DFT results

## Zn4C4PN7 (P1, triclinic)
HSE06 results
E_mix (ref. ZnCN2 and ZnCP2, both I-42d): 20.52 meV per atom

## ZnCPN (Fdd2, orthorhombic)
r²SCAN results
remark: doubtful: the cell and its end members may not have kept one structure
E_mix (ref. ZnCN2 and ZnCP2, both I-42d): 16.36 meV per atom